DFT results

Formula & Space group & Case & Functional & Remark & Result \\
\hline
beta-Al2TiO5 & Cmcm & Ru substituting for Ti, 16.7% Ru & DFT-PBEsol & - & total spin magnetic moment of the cell 2 Bohr magnetons \\
FeSi2 & Fm-3m & (110) surface, 5.7 Å film & DFT-PBEsol & - & DOS within ~0.2 eV of E_F 0.691 states/eV per atom \\
triclinic BiSb5Se6Te3 & P1, #1 & neutral interstitial Bi (Bi_i), 30 atoms per supercell & r2SCAN+D3(BJ) & - & greatest distance moved by any host atom 1.086 angstrom \\
monoclinic C2OTi4 (001) surface & C2/m, #12 & 9.2 Å thick layer & MACE-MPA-0 (machine-learned potential) & - & surface formation energy 2.18 J m⁻² \\
tetragonal Cu4Pt5 (100) surface & I4/mmm, #139 & 8.1 Å thick layer & DFT-r2SCAN & - & work function φ 4.95 eV \\
hexagonal PtRu4 & P63/mmc, #194 & Pd at the Pt position (Pd_Pt), with 12.5% palladium & DFT-HSE06 & doubtful: differences from other cells or methods may come from unequal k-meshes, smearings or other settings & DOS within ~0.4 eV of E_F 0.727 states/eV per atom \\
hexagonal InNi3 & - & Ca at the In position (Ca_In), sublattice concentration 1/6 & DFT-PBEsol & - & a-axis lattice constant 5.316 angstrom; unit-cell parameter c 4.160 angstrom; ⟨d_NN⟩ (dopant site, 12-fold coordination) 2.718 angstrom; relative change in volume per atom 1.821 % \\
trigonal F6NaRhSr & P312, #149 & - & SevenNet-l3i5 (machine-learned potential) & - & compression modulus 54 GPa \\